Computed values

ωB97M-V//r²SCAN+rVV10 gives the reaction O-InMe2* + O3 → O-InMe(OOOMe)* (oxidant's insertion; following O-H* + InMe3 → O-InMe2* + CH4; the grafted In is bonded to one O and one OH of the surface) on α-cristobalite SiO2(101) with 4.9 single silanols per nm² (1.63 nm² cell) (remark: not checked against measurements; the surface has already gained unpaired spins) an adsorption energy before reaction (negative if bound) of -0.33 eV.
rev-vdW-DF2//r²SCAN+rVV10 gives the reaction Si-H* + AlMe2(OiPr) → Si-AlMe(OiPr)* + CH4 (ligand exchange on a hydrogen-ended surface) on hydrogen-terminated Si(111) surface with one H atom bonded to each topmost Si (cell area 1.15 nm²) (remark: not checked against measurements) an adsorption energy before reaction (negative if bound) of -0.52 eV, a reaction energy (from the separated reactants to the separated products) of -0.76 eV, a reaction energy (from the separated reactants to the adsorbed products, before desorption) of -0.90 eV and a desorption energy of the gaseous product of 0.14 eV.
rev-vdW-DF2//r²SCAN+rVV10 gives the reaction SiHCl3(g) + H* → SiHCl2* + HCl(g) (exchange with a surface group; the two bonds swap partners) at a surface Ge atom on H-covered Ge(110) (1.36 nm² cell) (remark: not checked against measurements) an adsorption energy before reaction (negative if bound) of -0.26 eV, a reaction energy (from the separated reactants to the separated products) of 0.55 eV, a reaction energy (from the separated reactants to the adsorbed products, before desorption) of 0.34 eV and a desorption energy of the gaseous product of 0.21 eV.
RPBE//r²SCAN+rVV10 gives the etch step (*Ge)SiF3 + HF(g) → *GeH + SiF4(g) (HF breaking the last Si-Ge back bond; once the site has reacted with 2 F2) on Si0.5Ge0.5(100)(2×1) with one F per dimer atom (starting geometry around one Si atom: Si-F bonds of 1.56, 1.59 and 1.59 Å, Si-Ge bond of 2.36 Å, in a cell of 1.22 nm²) (remark: not checked against measurements; one random arrangement of the alloy) an adsorption energy before reaction (negative if bound) of 0.01 eV.
r²SCAN+rVV10 gives the reaction N-HfCl3* + N2H4 → N-HfCl2(NHNH2)* + HCl (co-reactant's ligand exchange; following N-H* + HfCl4 → N-HfCl3* + HCl; the grafted Hf is bonded to one N and three NH2 of the surface) on beta-Si3N4 (0001) surface, 6.0 NH2/nm² + 6.0 NH/nm² (1.50 nm² supercell) (remark: not checked against measurements) an adsorption energy before reaction (negative if bound) of -0.72 eV, a reaction energy (from the separated reactants to the separated products) of 0.91 eV, a reaction energy (from the separated reactants to the separated products, at the best site found) of 0.84 eV, a reaction energy (from the separated reactants to the adsorbed products, before desorption) of 0.19 eV and a desorption energy of the gaseous product of 0.72 eV.